{"formula": "aqueous cleavage of the Si-O bond of Si(OH)2-O in the ring Si(OH)2O(Si(OH)2O)2 (a cluster model of strained SiO2) by H3PO4", "case": "3 additional explicit water molecules, 1 M etchant, associative mechanism", "xc": "r2SCAN-D4/SMD//B3LYP-D4", "remark": "this method missed its lab check", "effective activation Gibbs energy at 25 °C (maximum rise above the lowest preceding minimum, reactants included) [kJ mol⁻¹]": 72.1, "log10 of the Eyring rate constant per bond (s⁻¹) at 25 °C and 1 M etchant": 0.2}